With a collision-limit estimate on ωB97M(2)//PBE0-D3(BJ), we obtain for the gas-phase reaction SnCl3(hfac) → SnCl3 + hfac (hfac: hexafluoroacetylacetonato) (remark: not checked against measurements) a log10 of the upper-bound first-order rate constant (s⁻¹) in the high-pressure limit at 200 °C of -13.0, a log10 of the upper-bound first-order rate constant (s⁻¹) in the high-pressure limit at 300 °C of -7.1 and a log10 of the upper-bound first-order rate constant (s⁻¹) in the high-pressure limit at 400 °C of -2.9. Calculations on the reaction AlH2(EtCp)* → AlH2* + (EtCp)* on Al/Ir-terminated IrAl(110) with rev-vdW-DF2 (remark: this method missed its lab check; a bond is so stretched that an adsorbate may be little more than its pieces; a pose with a barely broken bond is lower; the path may rise further; only an estimate, as no saddle converged) yield an activation energy from the adsorbed reactant of 0.03 eV. Calculations on the band of the bend of OH bonded to two Al (the 2nd highest in wavenumber of 3 such; 2 modes per cell) at the reacting site after the step O-H* + SiMe3(NMe2) → O-SiMe3* + HNMe2 on hydroxylated (0001) surface of α-Al2O3 at a bridging OH coverage of 15.3 nm⁻² (cell area 1.4 nm²) with rev-vdW-DF2 (remark: not checked against measurements; the product may have lower forms; less sure, as it couples to atoms that were held) yield an infrared intensity I_⊥ (per cell, field perpendicular to the surface plane) of 1.8 km/mol. With r²SCAN+rVV10, we obtain for the reaction [C2H3O2]* + Ru(EtCp)2 → EtCp* + [C2H3O2]Ru(EtCp) (Ru(EtCp)2 = bis(ethylcyclopentadienyl)ruthenium) at a full inhibitor layer of acetic acid (bound by AcOH + OH* → C2H3O2* + H2O; 3.4 per nm²), less one molecule per cell, on amorphous SiO2 surface with an OH density of 4.1 nm⁻² (1.45 nm² supercell) (remark: not checked against measurements; one patch of a glass that a learned potential made; the slab has a lower form) a reaction energy from the separated reactants to the adsorbed products of 1.49 eV and a net reaction energy with reactants and products at infinite separation of 2.83 eV. With RPBE ΔSCF on r²SCAN+rVV10 geometries, we obtain for a surface Ru atom (bonded to 6 Al and 4 Ru, and to 2 C of the adsorbate; 0.2 Å above the adsorbate-free surface's top heavy atom) beside intact adsorbed hexafluoroacetylacetone (enol) on clean (110) surface of RuAl (adsorbed at a surface density of 1.00 × 10¹⁴ per cm²) (remark: its lab check passed, but had no case like this) a Ru 3d5/2 relative binding energy (substrate line set to zero) of 0.32 eV. With ωB97M-V//ωB97X-D3(BJ), we obtain for gaseous TaO(OH)2⁻ (anion of: dihydroxooxotantalum) a ground state multiplicity M of 1. With r²SCAN-D4//ωB97X-D3(BJ), we obtain for gaseous V(O)H (name: hydridooxovanadium) (remark: the singlet is spin-contaminated, so the true gap is probably about twice this) a S–T gap E_singlet − E_triplet (without ZPVE) of 0.26 eV. With r²SCAN + a Boltzmann size-effect model, we obtain for FeB-type HfSi (Pnma) (J ⟂ [010] within the (100) surface plane, single crystal, Fuchs-Sondheimer-type diffuse surfaces with p = 0) (remark: not checked against measurements; its bulk resistivity comes from a calculation that missed its lab check) a thin-film resistivity at 295 K and 5 nm thickness of 45.0 μΩ·cm, a thin-film resistivity at 295 K and 10 nm thickness of 32.6 μΩ·cm and a thin-film resistivity at 295 K and 20 nm thickness of 25.6 μΩ·cm. With vdW-DF2, we obtain for AlH3(NMe3) adsorbed on Ru(0001), with a full layer of H in fcc hollows (molecularly adsorbed at 0.99 per nm²) a shortest bond from adsorbate H to surface Ru of 1.71 angstrom. Calculations on the gas-phase dissociative ionization e⁻ + tBuCHO → CH3C(CH2)(CH3)CHO⁺ (rearranged) + H + 2 e⁻ (parent molecule: 2,2-dimethylpropanal) with ωB97M-V//ωB97X-D3(BJ) yield a thermodynamic threshold energy at 0 K of 10.95 eV. Calculations on wurtzite-structure ZnO with 8.33% of its cation sites occupied by Be ((0001) film, +1% epitaxial strain, one Zn44Be4O48 SQS supercell) with r²SCAN+rVV10 (remark: not checked against measurements) yield a low-frequency dielectric constant for E ⊥ c, clamped cell of 8.82 and a c-axis static dielectric constant, strain-clamped of 9.69. Calculations on cubic InP (F-43m) ((111)[-1-12] shear loading, all other σ_ij = 0) with PBEsol (remark: not checked against measurements; in r2SCAN an instability sets in before the peak) yield a critical engineering shear strain at the stress peak of 31.5 %.